DFT results

Formula  Symmetry  Functional  Result  measured
α-dysprosium sesquisulfide  -  r²SCAN shifted to the HSE06 gap  refractive index n along [100] at λ = 589 nm 2.92; index of refraction along b at a wavelength of 589 nm 2.91; refractive index n_c at 589 nm 3.02  -
lithium metaniobate (LiNbO₃)  P4mm  r²SCAN shifted to the HSE06 gap  ordinary refractive index at 589 nm 2.07; refractive index n_c at 589 nm 2.08  LiNbO3 (trigonal, R3c): refractive index = 2.229 (single crystal, at 1150 nm, in the basal plane), refractive index = 2.2 (single crystal, at 633 nm, along c)
Ba1 Ge1 H2 O4  Cc  r²SCAN shifted to the HSE06 gap  refractive index along a* (λ = 589 nm) 1.69; index of refraction along b at a wavelength of 589 nm 1.70; refractive index n_c at 589 nm 1.71  -
Ba3 Np2 O7  I4/mmm  r²SCAN shifted to the HSE06 gap  ordinary refractive index at 589 nm 2.06; refractive index n_c at 589 nm 2.09  -
Ag1 Ga1 I4  I4̄  r²SCAN shifted to the HSE06 gap with spin–orbit coupling  ordinary refractive index at 589 nm 2.23; refractive index n_c at 589 nm 2.24  -
SbICl4  P1  r²SCAN+rVV10 shifted to the HSE06 gap  n(589 nm) at 3° from the a axis 1.31; refractive index at 42° from [001] at a wavelength of 589 nm 1.84; n(589 nm) at 52° from the b axis 1.90  -
O8 P2 Ru1 Tl1  R3̄  r²SCAN shifted to the HSE06 gap  ordinary refractive index at 589 nm 2.70; refractive index n_c at 589 nm 2.42  -
Sb1 Sr2  P4/nmm  r²SCAN+rVV10 shifted to the HSE06 gap  ordinary refractive index at 589 nm 3.46; refractive index n_c at 589 nm 3.42  -
Fr2 H6 Li1 Mn1  P3̄m1  r²SCAN shifted to the HSE06 gap  ordinary refractive index at 589 nm 1.81; refractive index n_c at 589 nm 1.80  -
F7 Rb1 V1 Zr1  Cmcm  r²SCAN+U shifted to the HSE06 gap  refractive index n along [100] at λ = 589 nm 1.56; index of refraction along b at a wavelength of 589 nm 1.54; refractive index n_c at 589 nm 1.59  -
Cs1 F6 Nb1 Rb1  P3̄1c  r²SCAN shifted to the HSE06 gap  ordinary refractive index at 589 nm 1.48; refractive index n_c at 589 nm 1.47  -
Cu3 F12 Li1 Rb4  I4/mmm  r²SCAN shifted to the HSE06 gap  ordinary refractive index at 589 nm 1.44; refractive index n_c at 589 nm 1.82  -
potassium hydrogen pyrosulfate (KHS₂O₇)  P2₁/c  r²SCAN shifted to the HSE06 gap  index of refraction along b at a wavelength of 589 nm 1.54; refractive index at 31° from [001] at a wavelength of 589 nm 1.54; n(589 nm) at 49° from the a axis 1.57  -
CuAlAt4  I-4  r²SCAN+rVV10 shifted to the HSE06 gap  ordinary refractive index at 589 nm 2.42; refractive index n_c at 589 nm 2.46  -
Br4 Pu1 Tl1  C2/m  r²SCAN+rVV10 shifted to the HSE06 gap  index of refraction at 589 nm approximately perpendicular to the bc-plane 1.88; index of refraction along b at a wavelength of 589 nm 1.95; refractive index at 5° from [001] at a wavelength of 589 nm 1.98  -
Eu1 F4 Mg1  Cmcm  r²SCAN shifted to the HSE06 gap  refractive index n along [100] at λ = 589 nm 1.52; index of refraction along b at a wavelength of 589 nm 1.51; refractive index n_c at 589 nm 1.52  -
AcIClF  R3m  r²SCAN shifted to the HSE06 gap with spin–orbit coupling  ordinary refractive index at 589 nm 1.94; refractive index n_c at 589 nm 1.95  -
Cl3 Hg1 Np1  P1̄  r²SCAN+rVV10 shifted to the HSE06 gap  n(589 nm) at 41° from the b axis 2.04; refractive index at 62° from [001] at a wavelength of 589 nm 2.12; n(589 nm) at 11° from the a axis 2.20  -
Na2Tl3Br5  C2/m  r²SCAN+rVV10 shifted to the HSE06 gap  n(589 nm) at 46° from the a axis 2.11; index of refraction along b at a wavelength of 589 nm 2.14; refractive index at 15° from [001] at a wavelength of 589 nm 2.18  -
La2 O6 Ru1 Zn1  P2₁/m  r²SCAN shifted to the HSE06 gap  index of refraction along b at a wavelength of 589 nm 1.96; refractive index n along [100] at λ = 589 nm 2.34; refractive index at 589 nm normal to the ab plane 2.56  -
Bi4 Mg10 Pt1  I4/m  r²SCAN shifted to the HSE06 gap with spin–orbit coupling  ordinary refractive index at 589 nm 4.27; refractive index n_c at 589 nm 4.25  -
Cd3(C4O4)2(OH)2  C2/m  r²SCAN+rVV10 shifted to the HSE06 gap  refractive index at 26° from [001] at a wavelength of 589 nm 1.62; n(589 nm) at 53° from the a axis 2.12; index of refraction along b at a wavelength of 589 nm 2.13  -
Hg2 Mg1 Te3  Cmc2₁  r²SCAN+rVV10 shifted to the HSE06 gap  refractive index n along [100] at λ = 589 nm 3.25; index of refraction along b at a wavelength of 589 nm 3.27; refractive index n_c at 589 nm 3.29  -
LiCmTiO₄  P4/nmm  r²SCAN shifted to the HSE06 gap  ordinary refractive index at 589 nm 2.15; refractive index n_c at 589 nm 2.16  -
K2 Li2 Np1 S4  C2/m  r²SCAN shifted to the HSE06 gap  refractive index at 7° from [001] at a wavelength of 589 nm 2.03; index of refraction at 589 nm approximately perpendicular to the bc-plane 2.16; index of refraction along b at a wavelength of 589 nm 2.26  -
Ag2Cr2O7  P-1  r²SCAN shifted to the HSE06 gap  refractive index at 32° from [001] at a wavelength of 589 nm 2.51; n(589 nm) at 15° from the b axis 2.87; n(589 nm) at 19° from the a axis 3.17  -
Cu1 O1 S1 Sb1  Pbcm  r²SCAN shifted to the HSE06 gap  refractive index n along [100] at λ = 589 nm 3.08; index of refraction along b at a wavelength of 589 nm 3.07; refractive index n_c at 589 nm 3.50  -
C12H10Br2N2Zn  P-1  r²SCAN+rVV10 shifted to the HSE06 gap  n(589 nm) at 29° from the a axis 1.68; n(589 nm) at 37° from the b axis 1.97; refractive index at 50° from [001] at a wavelength of 589 nm 2.45  -
C₁₈H₁₃N₅  P1̄  r²SCAN+rVV10 shifted to the HSE06 gap  n(589 nm) at 18° from the a axis 1.42; n(589 nm) at 41° from the b axis 1.93; refractive index at 32° from [001] at a wavelength of 589 nm 2.28  -
As1 Ca1 K1 O4  Cmcm  r²SCAN shifted to the HSE06 gap  refractive index n along [100] at λ = 589 nm 1.67; index of refraction along b at a wavelength of 589 nm 1.71; refractive index n_c at 589 nm 1.68  -
Ag2 Bi2 K3 Rb1  Pm  r²SCAN+rVV10 shifted to the HSE06 gap  refractive index at 37° from [001] at a wavelength of 589 nm 3.40; index of refraction along b at a wavelength of 589 nm 4.47; n(589 nm) at 51° from the a axis 4.94  -
Au1 In1 S3 Zr1  Cmcm  r²SCAN shifted to the HSE06 gap  refractive index n along [100] at λ = 589 nm 3.54; index of refraction along b at a wavelength of 589 nm 3.15; refractive index n_c at 589 nm 3.44  -